First-principles data

We ran CCSD(T) with measured sublimation enthalpies on the reaction MoCp(CO)2(NO)(g) + 1/4 CH3CH(CH3)OH(g) → Mo(s) + 1/4 CH3C(CH3)O(g) + 11/8 CH2CHCCH(g) + 3/2 CO2(g) + 1/2 N2(g) and found that its reaction enthalpy at 298 K is 0.45 eV.
We ran HSE06 hybrid DFT on Ge-for-S substitution in a freestanding 1T-phase HfS2 monolayer (remark: depends on the cell's size; a charge is only barely stable; such values missed their lab check) and found that its (+/0) level relative to the valence band maximum is 1.56 eV, its (+/0) level's depth below the conduction band minimum is 0.62 eV and its ε(+1/0) − E_vac is -5.50 eV.
We ran RPBE on C in the Σ5 (001) twist grain boundary of FCC Ir (1 solute atom per 0.74 nm²) (remark: only its sign in r2SCAN was checked against measurements) and found that its ΔW_sep per solute atom (Rice-Wang), solute at the most stable site of either fracture surface, negative for embrittlement is -1.72 eV.
We ran r2SCAN meta-GGA on GaN (P6_3mc) (wurtzite, uniaxial tension along [2-1-10], all other stress components relaxed) and found that its Cauchy stress at 15% tensile strain is 32.3 GPa, its Cauchy stress at 17.5% tensile strain is 35.0 GPa, its Cauchy stress at 20% tensile strain is 37.1 GPa, its Cauchy stress at 22.5% tensile strain is 38.5 GPa, its Cauchy stress at 25% tensile strain is 39.1 GPa and its Cauchy stress at 26.4% tensile strain is 39.0 GPa.
When the reaction [C4H9O3P]H* + RuO4 → [C4H9O3P]ORuO2(OH)* at a full inhibitor layer of butylphosphonic acid (bound by BuPO3H2 → PC4H10O3* + ½ H2; 5.6 per nm²) on clean TiN(100) (1.78 nm² periodic slab model) is calculated with r2SCAN+rVV10 (remark: an unconfirmed saddle; its electronic state is in doubt), the reacting H–O bond distance at the saddle point is 1.09 Å, the reacting C–O bond distance at the saddle point is 2.25 Å and the reacting C–H bond distance at the saddle point is 1.49 Å.
We ran r2SCAN+rVV10 on single copper adatom on suspended monolayer GaS without defects (in its adsorbed configuration) (remark: this method missed its lab check) and found that its atom–sheet distance, measured from the sheet's mid-plane is 3.56 Å.
We ran rev-vdW-DF2 with HSE06 band edges on a chlorine-on-oxygen substitution in TiZrPb2O6 (R3m) (occupying the 9b position with 1 Ti and 1 Zr neighboring it at an average of 2.05 Å, atoms exchanged with the pure elemental phases) (remark: not converged with the cell's size; not checked against measurements) and found that its formation energy (E_F = E_g/2) is 2.12 eV and its stable charge state q at midgap E_F is 1 e.
We ran DFT (PBEsol) on Ni5LaP3 (Cmcm) (r2SCAN-relaxed structure, a < c < b) and found that its ballistic-limit conductance per cross-sectional area, current crossing the (001) plane is 0.382 ×10¹⁵ S/m², its ballistic-limit conductance per cross-sectional area, current crossing the (100) plane is 0.461 ×10¹⁵ S/m², its ballistic-limit conductance per cross-sectional area, current crossing the (010) plane is 0.372 ×10¹⁵ S/m², its ballistic-limit conductance per cross-sectional area, current crossing the (110) plane is 0.458 ×10¹⁵ S/m², its ballistic-limit conductance per cross-sectional area, current crossing the (101) plane is 0.464 ×10¹⁵ S/m² and its ballistic-limit conductance per cross-sectional area, current crossing the (011) plane is 0.403 ×10¹⁵ S/m².
When SiCl4 adsorbate on bixbyite Y2O3(111) bearing 9.3 F per nm² from fluorination (molecularly adsorbed at 0.52 per nm²) is calculated with r2SCAN+rVV10 (remark: partly dissociated, with a bond stretched by over 18%; one of several forms of this termination), the net Bader charge of the adsorbate is 0.01 e and the adsorption-induced change in vacuum level, ΔE_vac is 0.67 eV.
When the reaction Si-CH3 + NH3 → Si-NH2 + CH4 of one molecule with one Si-CH3 bond in Si27C18O45H54 model of organosilicate glass (SiCOH) with a methyl-to-silicon ratio of 2:3 (molecule in place ahead of cleavage of one typical 1.84 Å bond, between the attacked Si center with 3 O and 1 C ligands and a leaving C connected to 3 H and 1 Si at 109, 110 and 113 degrees to that bond) is calculated with r2SCAN+rVV10 (remark: the glass is a bond-switching model), the r(Si_attacked–C_leaving) is 1.83 Å, the distance from the molecule-derived N to the attacked Si site is 3.82 Å, the distance of the transferred hydrogen atom from the molecule's nitrogen atom is 1.02 Å and the distance between the leaving C and the transferred H is 3.79 Å.
When charge-compensated Sc-doped tetragonal HfO2 (P42/nmc) with Sc on 12.5% of cation sites and vacancies on 3.12% of O sites (in-plane lattice fixed to the polar phase's (111) plane at 0% biaxial strain, most stable orientation of this phase, one Hf28Sc4O62 special quasirandom structure) is calculated with DFT-LDA (remark: not checked against measurements; the tetragonal cell is distorted, and is tetragonal only on average), the short lattice constant of the pseudocubic cell is 5.018 Å, the b_pc (a_pc ≤ b_pc ≤ c_pc) is 5.020 Å and the longest pseudocubic axis is 5.085 Å.
When the gas-phase dissociative ionization e⁻ + Ta(tBu)Cl4 → Ta(tBu)Cl3 + Cl⁺ + 2 e⁻ is calculated with PBE0-D3(BJ)//ωB97X-D3(BJ) (remark: not checked against measurements), the 0 K thermochemical threshold energy is 16.65 eV.
When an O atom (bonded to 2 In and 1 Zn at 1.95 to 2.07 Å) in InGaZnO4 (amorphous, low density, 5.24 g/cm³) (defect-free quenched configuration #6) is calculated with r2SCAN with semicore states (remark: such values missed their lab check; a learned potential made the glass), the C_Q(¹⁷O) is 4.26 MHz.
When SiMe4 adsorbed on bare Ni(111) (molecularly adsorbed at 1.20 per nm²) is calculated with r2SCAN+rVV10, the net Bader charge of the adsorbate is -0.03 e, the work function shift upon adsorption is -0.54 eV and the adsorbate magnetic moment, Hirshfeld spin analysis, magnitude is 0.00 Bohr magnetons.
When the γ-line for a rigid shift of 1/2[1-10] on the (110) plane of CaF2 (Fm-3m) (d = 1.92 Å between the atomic planes on either side of the cut) is calculated with LDA on r2SCAN geometries (remark: not checked against measurements), the unstable stacking-fault energy, also relaxed sideways is 1550 mJ/m².
We ran PBE0-D3(BJ)//ωB97X-D3(BJ) on an intermediate formed when TaCl5 undergoes gas-phase ligand exchange with Al(CH3)3 to yield Ta(CH3)Cl4 and Al(CH3)2Cl (singlet, both breaking and forming bonds present) (remark: not checked against measurements) and found that its relative enthalpy at 298 K (vs. separated reactants) is -82.8 kJ mol⁻¹.
When a Ga dangling bond (backed by two As and one O) near the interface of Al2O3 on Ga-terminated GaAs(001) (0.7 Å into the GaAs from interface 1, the upper cation-terminated (001) face of GaAs against Al2O3) is calculated with HSE06 hybrid DFT (remark: one site in one model; this method missed its lab check), the Fermi-contact term A_iso for Ga-69, atom of highest spin density, q = 0 is 2565.1 MHz.
We ran scalar-relativistic MP2 on a neutral Se atom interacting with a neutral Ir atom in vacuum (most stable electronic state found, E = 0 for the dissociated atoms) (remark: not checked against measurements; lacks spin-orbit coupling, which matters here) and found that its interaction energy ΔE_int at 1.1 Å is 127.8 eV, its interaction energy ΔE_int at 1.2 Å is 78.02 eV, its interaction energy ΔE_int at 1.3 Å is 46.68 eV, its interaction energy ΔE_int at 1.4 Å is 26.90 eV, its interaction energy ΔE_int at 1.5 Å is 14.36 eV and its interaction energy ΔE_int at 1.6 Å is 6.466 eV.
We ran transition-state theory on rev-vdW-DF2//r2SCAN+rVV10 on the reaction Ru(EtCp)2 → C14H17Ru* + H* (by C-H scission; Ru(EtCp)2 = bis(ethylcyclopentadienyl)ruthenium) at a full inhibitor layer of HCOOH (bound by HCOOH → CHO2* + ½ H2; 6.7 per nm²) on clean Cu(111) (surface cell area 1.48 nm², p = 10 Pa) (remark: not checked against measurements; an unconfirmed saddle; the inhibitors move aside, over an unknown barrier; with estimated vibrations) and found that its Arrhenius activation energy E_a with the adsorbed state as initial state, T = 250 °C is 2.48 eV, its lg(k/s⁻¹) for the reaction starting from the adsorbed state, 250 °C is -10.0, its log10(k_rev/s⁻¹) at 250 °C is 5.1 and its log10 of the reaction probability per surface collision at 250 °C is -21.2.
We ran TASK on r2SCAN geometries on rhombohedral InGaZnO4 (R3m) with Sb substituting for 11.1% of the Zn (1.4×10²¹ dopants per cm³) (Ga/Zn layer-ordered crystal, periodic neutral dopants, pristine r2SCAN cell, no SOC) (remark: not checked against measurements) and found that its doping-induced valence band edge shift (aligned at the host cores) is -0.165 eV, its Bloch character retained by the valence band edge is 78 %, its proportion of the VBM wavefunction residing on Sb is 0.3 %, its doping-induced conduction band edge shift (aligned at the host cores) is 0.349 eV, its spectral weight P_Km(k) of the conduction band edge state is 70 % and its Sb-projected weight of the conduction-band edge is 8.6 %.
When one added water molecule (whole or as two hydroxyls) in amorphous In-Zn oxide (In:Zn = 1:1) (Fermi level at the conduction band minimum, against water vapour) is calculated with r2SCAN meta-GGA (remark: a learned potential made the glass; not checked against measurements, and a related check on crystals missed; without dispersion), the standard deviation over sites beside voids of the formation energy (charge 0, as two hydroxyls) is 0.32 eV and the standard deviation over sites beside voids of the formation energy (charge 0, as a whole molecule) is 0.30 eV.
We ran transition-state theory with Eckart tunneling on r2SCAN-D4//ωB97X-D3(BJ) on the abstraction reaction MoO2I2 + CH3 → MoO2I + CH3I in the gas phase (remark: not checked against measurements; part of the path wasn't followed, so the barrier may be higher) and found that its log₁₀ of the rate coefficient in cm³ molecule⁻¹ s⁻¹ at 100 °C in the high-pressure limit is -18.9, its log₁₀ of the rate coefficient in cm³ molecule⁻¹ s⁻¹ at 200 °C in the high-pressure limit is -16.6, its log₁₀ of the rate coefficient in cm³ molecule⁻¹ s⁻¹ at 300 °C in the high-pressure limit is -15.2 and its log₁₀ of the rate coefficient in cm³ molecule⁻¹ s⁻¹ at 400 °C in the high-pressure limit is -14.2.
When one added water molecule (whole or as two hydroxyls) in amorphous In-Zn oxide (In:Zn = 1:5) (charge 0, as two hydroxyls, with O bonded to Zn at 1.94 Å, Zn at 2.08 Å, Zn at 2.12 Å, and O bonded to Zn at 1.95 Å, Zn at 1.99 Å, Zn at 2.44 Å) is calculated with r2SCAN meta-GGA (remark: a learned potential made the glass), the highest harmonic wavenumber of the defect with the host atoms frozen is 3426 1/cm and the avg. Bader charge per atom of that O is -1.29 e.
When the etch step (*Si)2(*SiF)GeF + HF(g) → (*Si)2GeF2 + *SiHF (HF breaking the Ge-Si dimer bond; Ge in place of the reacting Si atom) on (2×1)-reconstructed Si(100) carrying one F on every dimer atom (in-plane supercell area: 1.18 nm2) is calculated with ωB97M-V//r2SCAN+rVV10 (remark: not checked against measurements), the E_ads before reaction (negative = bound) is -0.45 eV and the ΔE from the separated reactants to the product is -0.82 eV.
We ran PBEsol (partly with r2SCAN force constants) + T-matrix and Boltzmann transport on the nitrogen interstitial in 4H-SiC (4H polytype, neutral, 1 unpaired electron, 1e20 defects/cm³, averaged over directions) (remark: the same calculation in r2SCAN missed its lab check; leaves out scattering by the defect's spin or reorientation; from a small supercell, whose images affect the defect strongly) and found that its lattice contribution to thermal conductivity at 300 K including boundary scattering with L_b = 20 nm is 25.0 W/m·K, its lattice contribution to thermal conductivity at 300 K including boundary scattering with L_b = 100 nm is 53.3 W/m·K and its lattice contribution to thermal conductivity at 300 K including boundary scattering with L_b = 1000 nm is 96.8 W/m·K.
When the etch step (*O)3Si(OH) + HF(g) + H2O(g) → (*O)2SiF(OH) + *OH + H2O(g) (HF breaking the Si-O back bond, with H2O as the proton's relay) on hydroxylated α-cristobalite SiO2(101) with 4.9 single silanols per nm² (in-plane supercell area: 1.63 nm2) is calculated with r2SCAN+rVV10 (remark: not checked against measurements), the ΔE_co-ads of the two molecules prior to reaction (negative means binding) is -1.37 eV, the ΔE (separated reactants → separated products) is -0.08 eV, the lowest reaction energy found among the sites, separated reactants to separated products is -0.52 eV and the energy of the adsorbed products relative to the separated reactants, before desorption is -0.59 eV.
When gaseous W(NtBu)(NMe2)⁻ (triplet, anion of: (tert-butylimido)(dimethylamido)tungsten) is calculated with ωB97X-D3(BJ) (remark: a ground state's spin is unsure), the shortest W–N bond length (central atom to ligand) is 1.771 Å, the longest centre–ligand distance r_max(W–N) is 2.032 Å and the N–W–N interatomic angle is 155 deg.
We ran PBEsol + Landauer transport on Mn at the Σ5 CSL twist boundary on the (001) plane of fcc Rh (on Rh sites, solute coverage 1.38 atoms/nm²) (remark: the same calculation in r2SCAN missed its lab check on pure metals' clean boundaries; what a magnetic solute adds depends strongly on the functional; may not be converged) and found that its RA_doped − RA_clean is 0.035 fΩ m², its specific resistance is 0.456 fΩ m², its R̄ is 51.9 % and its Landauer conductance per unit cross-sectional area is 1.138 ×10¹⁵ S/m².
When the gas-phase reaction Hf(NMe2)4 → HfH(NMe2)3 + MeN=CH2 is calculated with r2SCAN-D4//PBE0-D3(BJ) (remark: not checked against measurements), the ΔH_298K for the reaction is 192.2 kJ mol⁻¹.
When the gas-phase reaction Pt(CH3)3Cp → Pt(CH3)Cp + C2H6 is calculated with optB88-vdW//PBE0-D3(BJ) (remark: not checked against measurements; a ground state's spin is unsure), the ΔH_298K of reaction is 82.2 kJ mol⁻¹.
When an O atom (bonded to 3 In and 1 Zn; 3.81 Å from the defect) at interstitial H (charge +1; as a hydroxyl; nearest metals In at 2.4 Å, In at 2.5 Å, In at 2.6 Å, In at 2.8 Å and In at 3.3 Å) in amorphous In-Zn oxide (In:Zn = 5:1) is calculated with LAK on r2SCAN geometries (remark: such values missed their lab check; a learned potential made the glass), the C_Q(¹⁷O) is -1.17 MHz.
We ran r2SCAN meta-GGA on a Ta atom (bonded to 1 O at 1.85 Å and 5 N at 2.06 to 2.31 Å; in the electrode's outer plane) in a stack of TaN(001)/a-Al2O3/TaN(001) stack with 4.8 extra O atoms per nm² (remark: one small model of the interface; the stack has a lower, rebuilt form) and found that its Ta Bader charge (ground state) is 2.49 e.